DFT results

DFT-HSE06 gives a neutral Rh-site vacancy (site 1 of 2) in BaRh₃Ge₂ [No. 74] (36-atom cell) an average DOS within approximately ±0.4 eV of the Fermi level of 0.291 states/eV per atom.

DFT-PBEsol gives a Zr dopant on a Pt site in L12 CoPt₃ (1 in 24) a substitution energy of -2.51 eV.

MACE-MPA-0 (machine-learned potential) gives CoCrP₂ [No. 26] a bulk elastic modulus of 163 GPa.

MS1 gives Si substituting for As in Ga4NP2As [P-4m2] (1 in 4) (remark: doubtful) a net spin magnetisation per cell of 0.333 μ_B and a largest on-site spin moment of 0.053 μ_B.